When a substitutional Pb impurity at the Sn site (PbSn) in Ag2 Mg1 Se4 Sn1 in I-4, #82 (1 out of 4) is calculated with B1WC (remark: doubtful), the calculated maximum gap around the Fermi energy is 0.903 eV.
When Mo substituting for Ta in TaCo7 in Fm-3m (1 in 4) is calculated with BEEF-vdW, the density of states within about 0.4 eV of the Fermi energy is 1.097 states/eV per atom, the spin polarisation in the vicinity of the Fermi level is -58.66 % and the largest atomic spin magnetic moment is 1.920 Bohr magnetons.
When a substitutional Cu impurity at the Co site (CuCo) in Ba1 Co1 Ga4 in Pmma, #51 (1 out of 4) is calculated with HSE06, the density of states within about 0.4 eV of the Fermi energy is 0.300 states/eV per atom.
We ran MS-PBEl on a neutral Nb monovacancy (VNb) in Mo1 N1 Nb1 in P3m1, #156 (27-site supercell, all Δμ = 0 relative to the elemental phases) (remark: doubtful: it includes the strain energy of another functional's geometry) and found that its defect formation energy is 1.19 eV.
We ran OFR2 on Nb2MoW5 in Immm and found that its density of states within about 0.4 eV of the Fermi energy is 0.430 states/eV per atom and its energy of mixing ΔE$_{mix}$ (reference states: NbMo$_3$ and NbW$_3$, both in space group Immm) is 8.977 meV/atom.
When La4GeSb in P21/m is calculated with r2SCAN, the density of states within about 0.4 eV of the Fermi energy is 1.060 states/eV per atom.
When a Mg2 Pd3 Zn1(110) slab in P4/mmm, #123 (8.4 Å slab) is calculated with PET-OMat-S (machine-learned potential), the E$_{surf}$ is 1.08 J/m².
When Cu1 Mg1 P1 in F-43m, #216 is calculated with PBEsol, the electron effective mass is 0.10 m₀.
We ran r2SCAN on neutral interstitial O ($\mathrm{O_{i}}$) in As1 Ga2 In2 P3 in Fmm2, #42 (supercell size: 32 atoms) and found that its maximum host-atom displacement is 0.433 Å.
When a Mg1 Tl1 Y1(10-10) slab in P-62m, #189 (12.9 Å slab) is calculated with r2SCAN, the average nearest-neighbor distance ⟨d$_{NN}$⟩ is 3.006 Å, the slab thickness d between the centres of the outermost atoms is 11.77 Å and the separation of the closest pair of atoms is 2.911 Å.
When a (010) slab of As1 Ni1 Sc2 (~9 Å thick, indexed on the ordered crystal's axes, outermost Ni replaced by Pt) is calculated with r2SCAN, the electron work function is 4.08 eV.
We ran PBEsol on NbW3Mo2 in Imma and found that its average volume per atom is 15.8 Å^3/atom.
When ScCu6Si2 in P4/mmm is calculated with r2SCAN, the density of states within about 0.4 eV of the Fermi energy is 0.332 states/eV per atom.
When a neutral Ag-on-Al antisite defect (AgAl) (12-fold site) in Ag4 Al8 Y1 in C2/m, #12 (supercell size: 26 atoms) is calculated with PBEsol, the density of states within about 0.4 eV of the Fermi energy is 0.275 states/eV per atom.
When a neutral As-on-Ga antisite defect (AsGa) (site 3 of 5) in Al1 As1 Ga5 P5 in P3m1, #156 (supercell size: 48 atoms) is calculated with MS1, the calculated maximum gap around the Fermi energy is 0.278 eV and the calculated occupied-unoccupied gap is 0.278 eV.
We ran HSE06 on Au12 In1 Sb3 in Fmm2, #42 (remark: doubtful: it includes the strain energy of another functional's geometry) and found that its energy of mixing ΔE$_{mix}$ (reference states: Au$_3$In and Au$_3$Sb, both in space group Pmmn) is -6.391 meV/atom.